Computed values

1. monoclinic CdCuInS₃ [Cm]: HSE06 (remark: doubtful: it includes the strain energy of another functional's geometry) formation energy -0.65 eV/atom
2. BaK2SnS2Se2 [C2]: PBEsol formation energy -1.15 eV/atom